Simulation summary

Formula  Space group  System  Method  Remark  Result
Zr8NiPtAlGa  P4  2 + 2 superlattice  PBEsol  -  density of states within about 0.4 eV of the Fermi level 1.244 states/eV per atom
Ag2AsPSe2  Pmn21  2 + 2 superlattice  PET-MAD-S 1.6 (machine-learned potential)  -  volume 24 Å³ per atom
Co$_{2}$NiCuAl$_{2}$In$_{2}$  Pmm2, No. 25  1 + 1 superlattice  r2SCAN  -  magnetic moment 0.2 μB per atom
Ru$_{2}$Co$_{2}$Cu$_{2}$AlGa  P4mm, No. 99  1 + 1 superlattice  vdW-DF-cx  doubtful: it includes the strain energy of another functional's geometry  formation energy 0.0 eV per atom
Er$_{2}$B$_{3}$C$_{2}$  Cmmm, No. 65  -  PBEsol  -  magnetic moment 0.8 μB per atom
MnFePtNi$_{3}$  Pmmm, No. 47  2 + 2 superlattice  PBEsol  -  density 11.27 g/cm³; mean distance to the nearest neighbour 2.492 Å; lattice constant a 2.627 Å; lattice constant b 10.37 Å; lattice constant c 10.43 Å; mean distance from Fe to its 12 nearest neighbours 2.512 Å
VCoNiSi$_{3}$  R3m, No. 160  -  r2SCAN  -  volume 13 Å³ per atom
ordered AlSb$_{0.5}$As$_{0.5}$  P$\bar{6}$m2, No. 187  3 + 3 superlattice  r2SCAN  -  density 5.021 g/cm³; mean distance to the nearest neighbour 2.708 Å; lattice constant a 3.849 Å; lattice constant c 19.38 Å; mean distance from As to its 6 nearest neighbours 2.661 Å; mean distance from Sb to its 6 nearest neighbours 2.840 Å
TiNbFe3Pt3  Pmm2  1 + 1 superlattice  PBEsol  -  density of states within about 0.4 eV of the Fermi level 0.775 states/eV per atom; spin polarisation near the Fermi level -51.46 %; largest spin moment on one atom 2.367 μB
Ni$_{2}$Zn$_{2}$Ge  P$\bar{3}$m1, No. 164  -  HSE06  -  density of states within about 0.4 eV of the Fermi level 0.345 states/eV per atom
ordered Ba0.5Sr0.5Se0.25S0.25Te0.5  Pmm2, No. 25  (1+1) SL  LDA  doubtful: it includes the strain energy of another functional's geometry  formation energy -2.0 eV per atom
Co$_{2}$NiAl  Fm$\bar{3}$m, No. 225  -  RPA@PBEsol  doubtful: it includes the strain energy of another functional's geometry  formation energy -0.1 eV per atom